Simulation summary

## the reaction HCHO* → CH2* + O* on Rh(111) precovered with 1.9 (Cp) per nm², 1.57 nm² cell
RPBE//rev-vdW-DF2 results
remark: the clean surface's cell may differ in width
transition-state energy relative to that on the clean surface, both referenced to the gas phase: 0.07 eV

## reaction Ru(C2H5)Cp(CO)2* + O* → Ru(CH3CH)Cp(CO)2* + OH* on Ru(10-15) precovered with 5.9 O per nm², 1.69 nm² cell
RPBE//rev-vdW-DF2 results
remark: the layer rearranges into a higher form than its reference, and a lower one may exist; the search may have missed a lower arrangement of the layer; the clean surface's cell may differ in width; it binds differently on the clean surface
transition-state energy relative to that on the clean surface, both referenced to the gas phase: 1.37 eV

## the reaction SiH4* → SiH3* + H* on Mo(321) precovered with 10.8 F per nm², 1.11 nm² cell
RPBE//rev-vdW-DF2 results
remark: the saddle has no imaginary mode on a rigid slab; the layer rearranges into a higher form than its reference, and a lower one may exist; the clean surface's value is doubtful
transition-state energy relative to that on the clean surface, both referenced to the gas phase: 1.83 eV

## cleavage of SiH₃CH₃* into SiH₂CH₃* + H* on a tetragonal WSi₂(112) slab terminated by Si and pre-covered by 4.0 N(CH₃)₂ per nm², 1.24 nm² cell
r2SCAN+rVV10//rev-vdW-DF2 results
remark: the same calculation in rev-vdW-DF2 missed its lab check on clean surfaces' barriers; it binds differently on the clean surface
transition-state energy relative to that on the clean surface, both referenced to the gas phase: 0.51 eV